Calculated properties

Crystal & System & Theory & Result \\
\hline
gaseous BHEt⁺ & singlet, cation of: ethylhydridoboron & ωB97X-D3(BJ) & Hirshfeld atomic charge of B 0.60 e; charge from Hirshfeld population analysis on the lone H bound to the central B 0.07 e; ethyl ligand charge (Hirshfeld) 0.33 e \\
gaseous BMe2(NHMe)⁺ & doublet, cation of: dimethyl(methylamino)borane & ωB97X-D3(BJ) & Hirshfeld atomic charge of B 0.29 e; charge per CH3 ligand (Hirshfeld) 0.07 e; Hirshfeld charge on the methylamido ligand 0.57 e; Hirshfeld ρ$_{s}$(B) 0.04; spin population (Hirshfeld) of each Me ligand 0.05; Hirshfeld spin population on the methylamido ligand 0.85 \\
gaseous BH2(NEt2) & name: (diethylamino)borane & ωB97X-D3(BJ) & Hirshfeld atomic charge of B 0.10 e; charge from Hirshfeld population analysis on each terminal H bound to the central B -0.07 e; net Hirshfeld charge on the diethylamide ligand 0.05 e \\
gaseous BF(OH)2⁺ & doublet, cation of: fluorodihydroxyborane & ωB97X-D3(BJ) & Hirshfeld atomic charge of B 0.52 e; Hirshfeld atomic charge of F -0.05 e; Hirshfeld charge on each OH ligand 0.27 e; Hirshfeld ρ$_{s}$(B) 0.01; Hirshfeld ρ$_{s}$(F) 0.00; spin population on each coordinated hydroxide from Hirshfeld analysis 0.51 \\